DFT results

## Cd4 S2 Se1 Te1 (space group P4mm)
SevenNet-l3i5 (machine-learned potential) results
remark: doubtful: it includes the strain energy of another functional's geometry
formation enthalpy: -0.43 eV atom⁻¹

## Sn5Cd3O8 (space group P4mm)
rVV10 results
formation enthalpy: -1.20 eV atom⁻¹

## V2N (space group I41/amd)
SevenNet-l3i5 (machine-learned potential) results
formation enthalpy: -0.92 eV atom⁻¹
measured: V2N (P-31m): formation enthalpy -264.5 kJ/mol (298 K)

## Ga1 Sb1 Se2 Te1 (space group R3m)
r2SCAN+D3(BJ) results
formation enthalpy: -0.29 eV atom⁻¹